First-principles data

* Zn2Cd3MgS6 (P3m1): PBEsol C13 46.18 GPa, C33 113.7 GPa, C44 17.23 GPa, Poisson's ratio (Hill) 0.356, longitudinal sound velocity vl (polycrystalline) 4.657 km/s, isotropic aggregate VS 2.203 km/s